| Formula | Case | Functional | Remark | Au–N nearest-neighbour bond length for charge +3 [Å] | Au–N nearest-neighbour bond length for charge +1 [Å] |
|---|---|---|---|---|---|
| anosovite-type Ta3N5 | Au_i defect | DD-RSH-CAM | this charge state isn't settled | 2.09 | 2.11 |